DFT results

With LDA (VWN), we obtain for La2RuTiO6 (R-3, no. 148) a calculated band-gap energy of 0.83 eV.
With PBEsol, we obtain for Ta2WMo2 (I4mm, no. 107) (+0.75% biaxial strain in the (001) plane) an a-axis length of 3.203 Å, a unit cell dimension c of 15.89 Å, a mass per unit volume of 15.03 g/cm3, a ⟨dNN⟩ of 2.740 Å, a shortest center-to-vertex distance in the W coordination polyhedron of 2.714 Å and a distance from tungsten to the furthest atom in its first coordination sphere of 3.229 Å.